Calculated properties

DFT (r2SCAN) gives Rh5Mg [R32, rhombohedral] a density of states within about 0.2 eV of the Fermi level of 1.377 states/eV per atom.
DFT (PBEsol) predicts that SrZnGa2Sn [Imm2] has a density of states within about 0.2 eV of the Fermi level of 0.202 states/eV per atom, a shear modulus (Hill average) of 22.05 GPa, a Young's modulus (Hill average) of 58.18 GPa, a Drude plasma energy (mean over directions) of 4.042 eV, a resistivity times mean free path, ρλ (mean over directions) of 25.40 10⁻¹⁶ Ω m² and a Poisson's ratio (Hill average) of 0.319.
DFT (PBEsol) predicts that Zr2As [I4/mmm, tetragonal] (in the Ti2As lattice) has a density of states within about 0.2 eV of the Fermi level of 0.468 states/eV per atom.
DFT (r2SCAN) predicts that Zr2YMgC [P4/mmm, tetragonal] has a density of states within about 0.2 eV of the Fermi level of 0.575 states/eV per atom, a Drude plasma energy (mean over directions) of 3.261 eV, a Drude plasma energy (in the basal plane) of 3.297 eV, a Drude plasma energy (along c) of 3.187 eV, a resistivity times mean free path, ρλ (mean over directions) of 19.04 10⁻¹⁶ Ω m² and a resistivity times mean free path, ρλ (in the basal plane) of 18.65 10⁻¹⁶ Ω m².
DFT (r2SCAN) predicts that hcp Mn has a density of states within about 0.2 eV of the Fermi level of 1.318 states/eV per atom, a mean Fermi velocity of 3.237 10⁵ m/s, a shear modulus (Hill average) of 108.8 GPa, a Young's modulus (Hill average) of 292.3 GPa, an elastic constant C11 of 458.3 GPa and an elastic constant C12 of 293.2 GPa. In the lab, Mn (I-43m) shows a Young's modulus of 200 GPa (293 K). In the lab, Mn (α, I-43m) shows a shear modulus of 79.5 GPa.
MGGAC predicts that NiRu [P4/nmm, tetragonal] has a density of states within about 0.2 eV of the Fermi level of 1.289 states/eV per atom and a mean Fermi velocity of 3.633 10⁵ m/s.
DFT (PBEsol) predicts that Ni2ZnSi2 [I4/mmm, tetragonal] has a density of states within about 0.2 eV of the Fermi level of 0.464 states/eV per atom, a Drude plasma energy (mean over directions) of 6.001 eV, a Drude plasma energy (in the basal plane) of 5.604 eV, a Drude plasma energy (along c) of 6.726 eV, a resistivity times mean free path, ρλ (mean over directions) of 9.216 10⁻¹⁶ Ω m² and a resistivity times mean free path, ρλ (in the basal plane) of 10.14 10⁻¹⁶ Ω m².
rSCAN predicts that ZnAu2Zr [Fm-3m, cubic] has a density of states within about 0.2 eV of the Fermi level of 0.386 states/eV per atom and a mean Fermi velocity of 7.074 10⁵ m/s.
DFT (r2SCAN) predicts that HfTaCSb [P-6m2] has a density of states within about 0.2 eV of the Fermi level of 0.329 states/eV per atom.
TM predicts that NiRh2LaB [P4/mmm, tetragonal] has a density of states within about 0.2 eV of the Fermi level of 0.166 states/eV per atom.
DFT-LDA gives Nb4V3Mo2 [P-3m1] a density of states within about 0.2 eV of the Fermi level of 1.140 states/eV per atom.
hybrid DFT (HSE06) predicts that TiCuAl [Immm] has a density of states within about 0.2 eV of the Fermi level of 0.629 states/eV per atom.
AM05 gives FeLaSb2 [P4/nmm, tetragonal] (remark: not the ground state; doubtful) a density of states within about 0.2 eV of the Fermi level of 0.771 states/eV per atom.
vdW-DF2 predicts that CaLaIn4 [Imm2] has a density of states within about 0.2 eV of the Fermi level of 0.610 states/eV per atom.
hybrid DFT (HSE06) gives Zn2RuSc [I4/mmm, tetragonal] a density of states within about 0.2 eV of the Fermi level of 0.275 states/eV per atom and a mean Fermi velocity of 7.669 10⁵ m/s.
DFT (r2SCAN) predicts that MgB [R-3m, rhombohedral] has a density of states within about 0.2 eV of the Fermi level of 0.214 states/eV per atom, a mean Fermi velocity of 7.324 10⁵ m/s, a Drude plasma energy (mean over directions) of 5.782 eV, a Drude plasma energy (in the basal plane) of 6.210 eV, a Drude plasma energy (along c) of 4.812 eV and a resistivity times mean free path, ρλ (mean over directions) of 13.43 10⁻¹⁶ Ω m².
WC predicts that Al4CuRh [P3m1, trigonal] has a density of states within about 0.2 eV of the Fermi level of 0.408 states/eV per atom.
DFT (r2SCAN) gives AlIn2P2As [P-3m1, trigonal] (in the In2AlP2Sb lattice) a density of states within about 0.2 eV of the Fermi level of 0.433 states/eV per atom.
DFT (PBEsol) gives AgLuMg2 [F-43m, cubic] a density of states within about 0.2 eV of the Fermi level of 0.595 states/eV per atom, a mean Fermi velocity of 4.918 10⁵ m/s, a shear modulus (Hill average) of 25.82 GPa, a Young's modulus (Hill average) of 67.56 GPa, an elastic constant C11 of 73.33 GPa and an elastic constant C12 of 51.46 GPa.
MS-B86bl predicts that CrB-type SrSi has a density of states within about 0.2 eV of the Fermi level of 0.321 states/eV per atom.
optPBE-vdW gives AlTaHf2C4 [Pmmm, orthorhombic] a density of states within about 0.2 eV of the Fermi level of 0.131 states/eV per atom.
HISS gives GaZn6Y2 [P-3m1, trigonal] a density of states within about 0.2 eV of the Fermi level of 0.444 states/eV per atom.
rev-vdW-DF2 gives SnSTe [C2/m, monoclinic] (-0.8% (100) biaxial strain) a density of states within about 0.2 eV of the Fermi level of 0.240 states/eV per atom, an energy relative to the unstrained cell of 0.861 meV/atom and a mean in-plane stress, positive in tension of -0.668 GPa.
r2SCAN+SOC predicts that Mo5Nb2Ta [I4/mmm, tetragonal] (-0.5% (001) biaxial strain) has a density of states within about 0.2 eV of the Fermi level of 0.511 states/eV per atom, an energy relative to the unstrained cell of 1.141 meV/atom and a mean in-plane stress, positive in tension of -2.319 GPa.
DFT-LDA gives Cu4AgLi5 [Cmmm, orthorhombic] (under uniaxial strain of -2.25% in the [100] direction) a density of states within about 0.2 eV of the Fermi level of 0.295 states/eV per atom.
AM05 predicts that Mo2IrZn [P4/mmm] has a density of states within about 0.2 eV of the Fermi level of 0.882 states/eV per atom and a mean Fermi velocity of 3.742 10⁵ m/s.
DFT (PBEsol) gives TcCsF6 [Fm-3m, cubic] a density of states within about 0.2 eV of the Fermi level of 2.083 states/eV per atom, a shear modulus (Hill average) of 3.50 GPa, a Young's modulus (Hill average) of 9.46 GPa, an elastic constant C11 of 27.13 GPa, an elastic constant C12 of 2.57 GPa and an elastic constant C44 of 0.95 GPa.
mTASK gives CrB-type TaB (under uniaxial strain of -0.75% in the [001] direction) a density of states within about 0.2 eV of the Fermi level of 0.190 states/eV per atom and a mean Fermi velocity of 7.224 10⁵ m/s.
hybrid DFT (HSE06) gives Rh2BaO6 [P-31m, trigonal] (in the CaRh2O6 lattice) a density of states within about 0.2 eV of the Fermi level of 0.132 states/eV per atom.
HISS gives Hf2ZrAl6 [P6/mmm] a density of states within about 0.2 eV of the Fermi level of 0.358 states/eV per atom.
DFT (PBEsol) gives LaYCo [Immm] (+1.6% uniaxial strain along [100], other dimensions held) a density of states within about 0.2 eV of the Fermi level of 0.970 states/eV per atom, an energy relative to the unstrained cell of 1.996 meV/atom and a uniaxial stress, positive in tension of 1.554 GPa.
DFT-LDA gives RhMoZr2 [Fm-3m, cubic] a density of states within about 0.2 eV of the Fermi level of 0.730 states/eV per atom and a mean Fermi velocity of 4.043 10⁵ m/s.